DFT results

intermetallic La6CoPtIn2 (space group P-1) by r2SCAN -> average net Bader charge per La atom 1.19 e, average net Bader charge per Co atom -1.57 e, average net Bader charge per Pt atom -1.79 e, average net Bader charge per In atom -1.88 e